Calculated properties

Crystal & Case & Theory & Remark & Result \\
\hline
RhH(PF₃)(ads) → Rh(PF₃)(ads) + H(ads) on the Rh(111) surface & - & harmonic transition-state theory on RPBE//rev-vdW-DF2 & - & log10 of the reverse rate constant in s⁻¹ at 300 °C, per site at unit coverages 12.4 \\
the reaction HCN* → CH* + N* on Ir(111) & - & r2SCAN+rVV10//rev-vdW-DF2 & not checked against measurements & surface reaction energy ΔE, each adsorbate in its own cell -0.99 eV \\
chlorine incorporated in place of oxygen in an amorphous InGaZnO₄ network quenched at 270 kelvin per picosecond & O site originally coordinated by three Zn at 1.89, 1.95 and 2.10 Å and one In at 2.17 Å & HSE06 & a learned potential made the glass; not checked against measurements; one site in one model; includes a lasting rearrangement of the glass & charge-state transition level (1+/1-) under the CBM -0.35 eV \\
vacuum-separated HfO₂ (101) slab containing 8 cation planes and constructed from the non-centrosymmetric orthorhombic structure (space group Pca2_1) & polar axis [001], positive face: F⁻ added, negative face: O → F, 1 each per 36 Å² & r2SCAN+rVV10 & not checked against measurements; the k-mesh can miss a band edge & EA (bulk band edge, positive polar face) 2.17 eV; bulk-referenced electron affinity (negative polarization face) 2.77 eV \\